[DFT-r2SCAN] Ti4V4Fe15Si9 in F-43m: crystal density = 6.74 g/cm3, formation energy ΔEcp relative to the most competing phases = 74 meV/atom, cohesive energy (E_coh) = 5.05 eV atom⁻¹, DOS at EF = 0.33 per eV per atom
[DFT-r2SCAN] NORe3 in #186: volume per atom = 13 Å3/atom
[DFT-r2SCAN] AlCo3O6 in #146: clamped-ion permittivity ε∞ computed with the r2SCAN functional = 8.86
[r2SCAN, from the optical spectrum] Ba4CaO12Sb3 in #229: Drude plasma energy ħω_p = 2.09 eV
[DFT-r2SCAN] BaNiP2 in #51: crystal density = 4.47 g/cm3, formation energy ΔEcp relative to the most competing phases = 68 meV/atom, cohesive energy (E_coh) = 4.24 eV atom⁻¹
[r2SCAN+rVV10] BLu in #166: volume per atom = 15 Å3/atom
[r2SCAN+D4] Mo3P2Te2 in R3m: net magnetization = 0.0 μB per atom
[DFT-HSE06] BaNiO3 in Pnma, temperature: 300: c-axis κl at room temperature obtained by solving the BTE at the HSE06 level = 3.02 W m-1 K-1
[DFT-r2SCAN] CoReTb in #63: modulus of rigidity = 50 GPa, Young's modulus E = 133 GPa
[DFT-r2SCAN] LaBiTeO6 in P212121: bulk modulus B = 81 GPa
[DFT-r2SCAN] HfZrCu in P4/nmm, (100) surface: E_surf = 2.1 J/m2
[BSE on r2SCAN] (NO)(BF4) in P212121, element: N: BSE depth of the lowest-energy N K-edge XAS peak below the CBM = 8.8 eV, N K-edge linear dichroism = 22.64 Mb